Task: estimate the r2SCAN+rVV10 result for non-crystalline In$_{0.71}$Mg$_{0.29}$O$_x$ (remark: a learned potential made the glass).
Answer: density 6.040 g/cm^3, tensile modulus 117 GPa, mean number of nearest neighbours around a cation 5.34, average distance between bonded atoms 2.123 Å and per-atom formation energy -2.04 eV atom⁻¹

Q: What does r2SCAN+rVV10 give for amorphous Zr79La21 oxynitride with 11% N (remark: a learned potential made the glass)?
A: The density is 5.672 g/cm^3, the tensile modulus is 123 GPa, the mean number of nearest neighbours around a cation is 6.40, the average distance between bonded atoms is 2.224 Å and the per-atom formation energy is -3.45 eV atom⁻¹.

Task: estimate the r2SCAN+rVV10 result for amorphous Si90Li10 oxide (remark: a learned potential made the glass).
Answer: density 2.285 g/cm^3, tensile modulus 66.4 GPa, mean number of nearest neighbours around a cation 3.96, average distance between bonded atoms 1.652 Å and per-atom formation energy -2.95 eV atom⁻¹

Task: estimate the r2SCAN+rVV10 result for non-crystalline Ge–Te–Se (8 at.% Ge, 60 at.% Te and 32 at.% Se) (remark: a learned potential made the glass).
Answer: density 5.206 g/cm^3, tensile modulus 17.4 GPa, mean number of nearest neighbours 2.30, average distance between bonded atoms 2.644 Å and per-atom formation energy 0.0430 eV atom⁻¹